Computed values

Crystal & Case & Method & Remark & Log10 of the forward rate constant in s⁻¹ (200 °C) & Log10 of the forward rate constant in s⁻¹ (300 °C) & Log10 of the forward rate constant in s⁻¹ (400 °C) \\
\hline
CH₃OH* dissociation to CH₂OH* + H* on CO/Rh(211) with 9.4 CO species/nm² & slab cell with a surface area of 1.07 nm² & harmonic transition-state theory on RPBE//rev-vdW-DF2 & the barrier may be far too high, as the path may not begin at the reactant's lowest pose; the reactant is unbound in this method, so this means little & 2.6 & 4.3 & 5.5 \\